{"compound": "cubic SZn", "space_group": "F-43m, cubic", "system": "Lomer dislocation, Burgers vector 1/2⟨110⟩, line along ⟨110⟩, glide plane (001), lowest core structure found, dipole array with cores 19 Å apart", "method": "HSE06 on r2SCAN geometries", "remark": "this method missed its lab check; the crystal between the cell's cores is strongly sheared", "E_HOMO − E_VBM(bulk) over both dislocation cores, with bulk Eg = 3.38 eV [eV]": 1.35, "LUMO energy above the bulk valence-band edge, both cores considered, with a bulk bandgap of 3.38 eV [eV]": 2.93}
{"compound": "gas-phase reaction Ge(acac)2 → Ge(acac) + acac", "system": "acac: acetylacetonato", "method": "a collision-limit estimate on PBE0-D3(BJ)", "remark": "not checked against measurements", "upper-bound log10 k(p→∞) at 200 °C, with k in s⁻¹": -16.1, "upper-bound log10 k(p→∞) at 300 °C, with k in s⁻¹": -9.7, "upper-bound log10 k(p→∞) at 400 °C, with k in s⁻¹": -5.2}
{"compound": "reaction Rh(acac)(cod)* → Rh(CH3C(O)CHC(CH2)O)(cod)* + H* on Rh(111) precovered with 0.6 acac per nm²", "system": "1.57 nm² cell, acac: acetylacetonate, cod: 1,5-cyclooctadiene", "method": "rev-vdW-DF2", "remark": "this method missed its lab check on clean surfaces' barriers", "energy barrier for the surface reaction from the adsorbed initial state [eV]": 0.45, "transition-state destabilisation relative to the clean surface, both energies referenced to the gas (positive = less stable) [eV]": 0.04}
{"compound": "a single Cr adatom on Ir(111)", "method": "transition-state theory on PBEsol with r2SCAN+rVV10's prefactor", "remark": "the same calculation in r2SCAN+rVV10 missed its lab check on barriers", "per-path rate constant for hopping in the lowest-barrier direction at 25 °C [s⁻¹]": 1.4e+08, "per-path rate constant for hopping in the lowest-barrier direction at 100 °C [s⁻¹]": 9.7e+08, "per-path rate constant for hopping in the lowest-barrier direction at 250 °C [s⁻¹]": 9.2e+09, "per-path rate constant for hopping in the lowest-barrier direction at 400 °C [s⁻¹]": 3.2e+10}
{"compound": "alpha-Al2O3", "system": "aluminum vacancy next to an oxygen vacancy, in its lowest form at each charge", "method": "HSEsol", "remark": "the supercell may bias an open shell's anisotropy; not checked against measurements", "strain derivative of the defect formation energy, dE_f/dε, for biaxial tension in the (001) plane, q = +1, EF at the VBM [meV/%]": -18, "rate of change of the formation energy with uniaxial-stress tensile strain along [100], q = +1, Fermi energy at the valence band edge, lowest value over orientations [meV/%]": -42, "formation energy change per unit tensile strain under [100] uniaxial stress, highest value over orientations, q = +1, EF at the valence band maximum [meV/%]": 23}
{"compound": "amorphous In-Ga-Zn-O (In:Ga:Zn = 1:1:2)", "system": "In atom (bonded to 5 O; 3.14 Å from the defect) at an O vacancy holding one H (charge +1; as H on metal; the missing O was bonded to 2 In and 2 Zn; nearest metals Zn at 1.8 Å, In at 2.1 Å, In at 2.3 Å, Zn at 2.5 Å and In at 3.1 Å)", "method": "r2SCAN", "remark": "not checked against measurements; a learned potential made the glass; without the cell's charged background, about 0.2 eV higher per unit of positive charge; with the core hole its sign may differ", "In 1s binding energy shift without final-state effects, relative to the In average in the defect-free film [eV]": -0.21, "In 1s binding energy shift in the initial-state approximation, relative to the same atom without the defect [eV]": -0.20}
{"compound": "bare Cu(111) versus methylated amorphous SiO2 (SiOCH model) with 2.8 Si-CH3 per nm² and 1.4 OH per nm²", "system": "initial uptake of bis(cyclopentadienyl)ruthenium after the inhibitor acetylacetone (enol) (100 Pa; a full layer wherever it stays), precursor at 10 Pa", "method": "transition-state theory on rev-vdW-DF2//r2SCAN+rVV10 (no better than guessing on published processes)", "remark": "this method missed its lab check on sticking probabilities; first steps on ideal surfaces, not a film's selectivity; one patch of a glass that a learned potential made; the slab may have a lower form; this approach missed its lab check on selectivity; uptake on Cu(111) is rough; uptake on SiOCH may be too low", "log10[uptake rate on Cu(111) / uptake rate on SiOCH] at 150 °C": 14.1, "log10[uptake rate on Cu(111) / uptake rate on SiOCH] at 250 °C": 10.6, "log10[uptake rate on Cu(111) / uptake rate on SiOCH] at 350 °C": 8.5}
{"compound": "cyclo[CH(CH(CH3)2)CH2CH2CH(CH3)CH2CH2] adsorbed on Ru(10-11)", "method": "rev-vdW-DF2", "adsorption zero-point energy difference, adsorbed minus free state [eV]": -0.14, "net charge of the adsorbed species by Bader analysis [e]": 0.03, "work function change upon adsorption at one adsorbate per 1.59 nm² [eV]": -0.76, "highest harmonic vibrational frequency of the adsorbate [cm-1]": 3016}
{"compound": "third saddle point along the reaction path for Ga–As bond rupture by H3PO4 in water-solvated Ga(OH)2(H2O)-AsH2 (cluster model for GaAs)", "system": "3 further explicit waters, etchant at 1 mol/L, a path on which the metal first binds the new group; at this point: Ga-As breaks", "method": "B3LYP-D4/C-PCM", "Ga–As distance to the leaving group [Å]": 2.962, "imaginary-mode frequency νi (magnitude) [cm-1]": 36}
{"compound": "monoclinic HfO2", "space_group": "P21/c, monoclinic", "system": "nitrogen replacing oxygen next to tin replacing hafnium, charge +4, at a 3-fold site of O, C1 symmetry, atom: the defect's N, with 2 O and 3 Hf as neighbours", "method": "r2SCAN", "on-site force constant along the stiffest axis (all other atoms fixed) [eV/Å²]": 39.0, "on-site force constant along the intermediate principal axis (all other atoms fixed) [eV/Å²]": 26.6, "smallest eigenvalue of the on-site force-constant matrix with all other atoms held fixed [eV/Å²]": 7.08}
{"compound": "pristine (110) facet of W", "system": "ordered monolayer of the phosphonic acid C11H25O4P (R-PO(OH)2 → RPO3H* + ½ H2, R = 11-hydroxyundecyl), 4.04 molecules per nm², 2 per cell", "method": "r2SCAN+rVV10 on rev-vdW-DF2 geometries", "remark": "this kind of calculation missed its lab check; such changes were mostly too negative", "ΔWF upon coating [eV]": -3.21}
{"compound": "gaseous SnFCl3⁻", "system": "doublet, anion of: trichlorofluorotin", "method": "ωB97X-D3(BJ)", "d(Sn–F) [Å]": 1.944, "distance between the central Sn atom and a coordinating Cl atom [Å]": 2.469, "narrowest Cl–Sn–Cl angle [°]": 118, "maximum Cl-Sn-Cl angle [°]": 120, "Cl–Sn–F interatomic angle [°]": 94}
{"compound": "the transition state of the gas-phase protolysis Ni(CH2CHCH2)2 + HCOOH → Ni(CH2CHCH2)(HCOO) + CH3CHCH2", "system": "singlet path", "method": "ωB97X-D3(BJ)", "forming H–C bond length [Å]": 1.41, "MBO(H···C) for the bond being formed": 0.44}
{"compound": "vacuum-separated Hf0.5Zr0.5O2 (001) slab containing 6 cation planes and constructed from the tetragonal structure (space group P42/nmc)", "system": "indexed on a 3.6 × 3.6 × 5.2 Å cell, Hf and Zr in alternate planes, with 2 × (O added as a peroxide) on each face per 26 Å² cell", "method": "LDA on r2SCAN+rVV10 geometries", "remark": "not checked against measurements", "surface energy (mean of both faces, relative to the crystal and free O2 at 0 K) [J/m2]": 1.6, "energy above the monoclinic bulk (space group P21/c), with O2 referenced to the free molecule at 0 K [meV per cation]": 510.6, "bulk energy of the parent phase with respect to monoclinic P21/c bulk [meV per cation]": 84.5, "adsorption energy per O atom as peroxide, relative to the bare film and O2 (negative if favorable) [eV]": -0.085, "absolute value of the vacuum-level discontinuity across the film [eV]": 0.00}
{"compound": "B-O5Ta2", "system": "silver in an interstitial position", "method": "r2SCAN with HSE06 band edges", "remark": "a lower state may be missing; such peaks were too low in GaN", "luminescence peak if a centre of charge +2 captures an electron radiatively [eV]": 2.11}
{"compound": "H-precovered 4H-SiC(000-1) surface with bilayer steps, bare only where the reaction needs open sites", "system": "reaction CH3* + H* → CH2* + H2(g) (elimination from an adsorbed fragment; the group's H leaves with the other site's H, and its C atom bonds to that site) at an atom of a step's edge and a top atom bonded to it (Si-CH3 and C-H), 2.62 nm² cell", "method": "ωB97M-V//r2SCAN+rVV10 with a CCSD(T) cluster correction", "remark": "not checked against measurements", "net reaction energy to the desorbed, separated products [eV]": 3.35, "ΔE_rxn (adsorbed products, before desorption) [eV]": 3.27, "desorption energy of the gaseous product [eV]": 0.08}
{"compound": "H-terminated Si(100)-(2×1), one H per dimer atom", "system": "etch step (*Si)2(*SiH)GeH + HCl(g) → (*Si)2GeHCl + *SiH2 (HCl breaking the Ge-Si dimer bond; Ge in place of the reacting Si atom), 1.18 nm² cell", "method": "rev-vdW-DF2//r2SCAN+rVV10", "remark": "not checked against measurements", "reactant adsorption energy before reaction (negative means binding) [eV]": -0.14, "energy of reaction, separated reactants to product [eV]": -0.58}
{"compound": "amorphous SiO2 with 4.1 Si-CH3 per nm²", "system": "etch step (*O)3Si(CH3) + HF(g) + HF(g) → (*O)3SiF + CH4(g) + HF(g) (HF replacing CH3, with a second HF as the proton's relay), at the Si that starts bonded to O at 1.62, O at 1.64, O at 1.67 and C at 1.85 Å, whose 1.85 Å bond breaks, 1.45 nm² cell", "method": "RPBE//r2SCAN+rVV10", "remark": "r2SCAN+rVV10 missed its lab check on barriers; may include the release of crowding strain; one patch of a glass that a learned potential made; one site of one small amorphous model", "E(TS) − E(adsorbed reactants) [eV]": 2.48, "transition state energy ETS referenced to the free reactants [eV]": 2.03, "transition-state energy relative to the adsorbed products [eV]": 3.63}
{"compound": "gaseous PdMe", "system": "name: methylpalladium", "method": "B2GP-PLYP-D3(BJ)//ωB97X-D3(BJ)", "remark": "not checked against measurements", "ionization energy without geometry relaxation [eV]": 7.96, "adiabatic ionisation energy [eV]": 7.86, "vertical electron affinity [eV]": 1.24, "adiabatic electron affinity (EA_a) [eV]": 1.27, "anion vertical electron detachment energy (VEDE) [eV]": 1.26}
{"compound": "OZn", "system": "indium in an interstitial position, in the lowest form on its migration path", "method": "r2SCAN", "remark": "depends on the cell's size; not checked against measurements", "relaxation volume in charge state +3 with the Fermi level at the valence band maximum [Å³]": 26.4, "relaxation volume of the defect with charge +3, electron chemical potential at the CBM [Å³]": 31.4}
{"compound": "anatase-type TiO2 with Ti-site co-doping by 1 In and 1 P per 8 formula units", "system": "lowest arrangement found, stress-free, space group Cm", "method": "r2SCAN+rVV10", "remark": "not checked against measurements", "O contribution to the valence band maximum": 0.93, "Ti contribution to the valence band maximum": 0.06, "Ti-projected weight of the conduction band edge": 0.96}
{"compound": "substitutional H on an O site in amorphous gallium zinc oxide (Ga/Zn = 1/2)", "system": "charge 0, with H bonded to Ga at 1.62 Å, Zn at 1.97 Å, and 2.76 Å from the nearest O", "method": "r2SCAN", "remark": "a learned potential made the glass", "Bader charge of H [e]": -0.45}
{"compound": "LuNi4B", "space_group": "P6/mmm", "method": "PBEsol", "remark": "not checked against measurements", "total Fermi surface area, summed over both spins [Å⁻²]": 20.8, "mean Fermi velocity vF [×10⁵ m/s]": 4.25, "DOS at EF [states/(eV atom)]": 0.383}
{"compound": "clean (111) surface of copper", "system": "reaction [C5H7O2]* + Ta(NMe2)5 → NMe2* + [C5H7O2]Ta(NMe2)4* (Ta(NMe2)5 = pentakis(dimethylamido)tantalum) at a full inhibitor layer of acetylacetone (enol) (bound by Hacac → C5H7O2* + ½ H2; 2.7 per nm²), less one molecule per cell,, 1.48 nm² cell, gas at 10 Pa", "method": "transition-state theory on optB88-vdW//r2SCAN+rVV10", "remark": "not checked against measurements; a product has no bond to the surface, and might desorb; from a constrained structure, not a true saddle; with estimated vibrations", "log10 of net reaction events per site per second at 150 °C, disregarding competing reactions": 3.4, "log10 of net reaction events per site per second at 250 °C, disregarding competing reactions": 2.5, "log10 of net reaction events per site per second at 350 °C, disregarding competing reactions": 1.7}